First-principles data

At the PET-OMat-S (machine-learned potential) level, Zr substituting for Hf in Ca2HfO4 (space group Pbam) (1 in 4) shows a substitution energy of 0.38 eV.
According to DFT-HSE06, a neutral selenium-on-nickel antisite defect (4-fold site) in AgNi₅Se₈ (space group I-4m2, tetragonal) (28-atom host supercell, chemical potentials taken from the elemental phases) (remark: doubtful: it includes the strain energy of another functional's geometry) has a formation energy of 1.41 eV.